Calculations on tetragonal HfO4Ti in I41/a with PBEsol yield a mean atomic volume of 10.5 Å^3/atom.
Calculations on lautite (CuAsS) in Pnma with AM05 yield a mean density of states in a window of roughly ±0.4 eV centred on EF of 0.105 states/eV per atom.
Calculations on monoclinic Al2HfN4Zr in P2/m with PET-OMat-S (machine-learned potential) yield a mixing energy relative to ZrAlN2 and HfAlN2 in the P-3m1 structure of -1.866 meV per atom.
Calculations on In2TeS in Pmn21 with PBEsol yield a lattice parameter along the a axis of 4.177 Å, a lattice parameter b of 11.11 Å, a cell parameter along the c axis of 4.634 Å, a density of 6.016 g/cm^3, an average nearest-neighbor distance ⟨dNN⟩ of 2.667 Å and a shortest interatomic distance of 2.509 Å.
With PBE, we obtain for the neutral As vacancy (V_As) (next to 4 Ga) in rhombohedral AlAs2Ga4Sb3 in R3m (simulation box of 30 atoms) an average outward movement of the atoms coordinating the defect site of -0.231 Å and a maximum change in position of a host atom of 0.986 Å.
Calculations on a neutral F interstitial defect (F_i) in trigonal Al2InN4Y in P3m1 (simulation box of 32 atoms) with PBE yield a maximum change in position of a host atom of 0.122 Å.
With PBEsol, we obtain for orthorhombic CCoMnTe(100) surface in Pmn21 (7.4 Å thin film) a surface energy σ of 1.14 J m⁻².
With PBE+D3(BJ), we obtain for a sheet of PAsO4 in Pnma (1 layer) a cleavage energy of 0.80 J m⁻².